chalcopyrite zinc tin antimonide, phosphorus at the tin position (PSn), 1 in 8 by PBEsol (remark: doubtful) → substitution energy 0.97 eV
ordered Hf$_{0.25}$Ti$_{0.75}$Si (space group Pmc2$_{1}$), neutral missing titanium atom (VTi) (site 1 of 2), 32-atom cell, from the pure elements by r²SCAN+SOC (remark: doubtful: it includes the strain energy of another functional's geometry) → formation energy 3.52 eV
ordered In$_{0.2}$Ga$_{0.2}$Al$_{0.6}$Sb (space group Imm2), (010) surface plane, 8.8 Å film by HSEsol → ionisation energy 5.11 eV
dizirconium silicide (Zr$_{2}$Si) (space group I4/mcm), cadmium at the silicon position (CdSi), 25% Cd by LDA → average DOS within approximately ±0.4 eV of the Fermi level 0.760 states/eV per atom